Within PBEsol ΔSCF on r2SCAN+rVV10 geometries, a C atom (bonded to 3 H and C; C-C 1.52 Å) of intact adsorbed Ru(EtCp)2 on pristine β-Si3N4(0001) (coverage = 0.67/nm2) (remark: its lab check passed, but had no case like this; the surface is metastable, as it has a lower form; partly dissociated, with a bond stretched by over 18%) is found to have a core-level C 1s binding energy (from the vacuum level of the adsorbate-free surface, calibrated to one measured line) of 291.49 eV. Within LC-ωPBE-D3(BJ)/SMD//B3LYP-D4, the aqueous cleavage of the Si-C bond of SiF3-CH2OH (a cluster model of a low-k film, as made or after a plasma) by water (3 further explicit waters, in pure water, associative path) (remark: this method missed its lab check) is found to have a Gibbs energy barrier at 25 °C (largest rise from the reactants or any minimum reached first) of 128.4 kJ/mol and a log10 of the Eyring rate per bond in s⁻¹ (25 °C, in pure water) of -9.7. The Sr_Hf–Cu_i complex in monoclinic hafnium dioxide (charge +2, spin 1/2, about C1 symmetry, nucleus: Cu with 4 O at 1.81 to 1.83 Å and 2 Hf at 2.58 to 2.59 Å, part of the defect, 3.7 Å from the atom with the most spin) was studied in DFT-HSE06 (remark: transition-metal guests' couplings missed their lab check), where its principal ⁶³Cu hyperfine value (smallest in size) equals 0.01 MHz, its principal ⁶³Cu hyperfine value (middle in size) equals -0.37 MHz, its principal ⁶³Cu hyperfine value (largest in size) equals -1.01 MHz and its core-polarization part of the isotropic ⁶³Cu hyperfine coupling equals 0.12 MHz. the reaction AlI3* → AlI2* + I* on Al/Rh-terminated RhAl(110) precovered with 11.9 F per nm² (1.01 nm² cell) was studied in RPBE//rev-vdW-DF2 (remark: the surface itself rearranges; the layer rearranges into a lower form than its reference; an adsorbed state may be short-lived; it may split as it lands; the layer has a lower arrangement that the search missed; the saddle has no imaginary mode on a rigid slab; counts from the reactant's rearranged layer; may include a further rebuilding of the surface), where its activation barrier from the adsorbed reactant equals 0.09 eV. HBr adsorbed on α-cristobalite SiO2(101) with 4.9 NH2 per nm² (coverage 0.61 per nm², reacted: split into Br (unbound) and H (on N), 1 Br-H bond opened) was studied in ωB97M-V//r2SCAN+rVV10 (remark: not checked against measurements; the surface is metastable, as it has a lower form; other products may be lower), where its reactive adsorption energy from the gas (negative if exothermic) equals -0.83 eV. a wurtzite-type AlN(0001) layer contacted on both sides by grounded CoAl(110) electrodes (8 cation planes thick, CsCl-type CoAl strained to fit the film, abrupt single-domain model, polarized from bottom to top, with one N vacancy in the outermost layer at the top interface, one per 42 Å², neutral cell) was studied in spin-polarized r2SCAN+rVV10 on geometries relaxed without spin (remark: not checked against measurements; an energy is sensitive to spin; includes a slide or shear of the stack), where its vacancy formation energy (relative to N2 at 0 K, uncorrected) equals 3.92 eV. A free-standing 0.48 nm diameter [001] nanowire of W2N (space group I41/amd) (12 atoms per repeat, as W8N4) was studied in DFT-r2SCAN (remark: magnetic here, unlike the bulk, perhaps spuriously), where its mean change in bond length on relaxing from the ideal cut equals 1.2 % and its largest distance between nuclei across the wire equals 3.3 Å. Within r2SCAN with semicore states, a Zn atom (bonded to 3 O at 1.83 to 1.94 Å) in amorphous gallium-zinc oxide (1:2 Ga:Zn) (sample 4, generated by quenching, no defect introduced) (remark: such values missed their lab check; a learned potential made the glass) is found to have a quadrupole coupling C_Q of ⁶⁷Zn of 55.0 MHz.